Simulation summary

PBE+D3(BJ) gives a 2D sheet of orthorhombic WMoS4 (tungsten molybdenum sulfide) (#51) (1 layer) a CBM depth below vacuum of 3.98 eV. PBE+D3(BJ) gives a 2D sheet of orthorhombic GeHg2O4 (#70) (1 layer) a CBM depth below vacuum of 4.39 eV. PBEsol predicts that the (0 0 1) face of monoclinic HfTiO4 (hafnium titanate) (#4) (10.1 Å film) has a CBM depth below vacuum of 1.84 eV. r2SCAN+D3(BJ) predicts that a sheet of BiSbSeTe2 (Pm) (2 layers) (remark: doubtful) has a CBM depth below vacuum of 4.96 eV. PBEsol+D3(BJ) gives a (010) film of KO3Cl (about 11 Å thick, with S for the outermost O) a CBM depth below vacuum of 2.85 eV. PBEsol predicts that the (11-20) face of rhombohedral Al2AsSb (#160) (8.5 Å film) has a CBM depth below vacuum of 4.05 eV. PBE predicts that a 2D sheet of Hf3ZrSe8 (hafnium zirconium selenide) has a CBM depth below vacuum of 5.02 eV. PBE+rVV10L predicts that the (1 0 0) face of tetragonal HfO2 (hafnia) (#137) (8.8 Å film) has a CBM depth below vacuum of 1.86 eV. In the lab, HfO2 (phase not stated) shows an electron affinity of 2.7 eV. HSE06@PBE gives the (11-20) face of rhombohedral GaAlO3 (gallium aluminum oxide) (#161) (4.9 Å film) a CBM depth below vacuum of 4.43 eV. LDA predicts that the (11-20) face of rhombohedral AlAs2B3P2 (#160) (6.8 Å film) has a CBM depth below vacuum of 4.92 eV. PBEsol+D3(BJ) predicts that the (001) surface of Cs3HF2 (Immm) (19.2 Å film) has a CBM depth below vacuum of 0.69 eV. PBE predicts that the (1 0 0) face of byströmite (magnesium antimonate) (4.7 Å film) has a CBM depth below vacuum of 6.14 eV.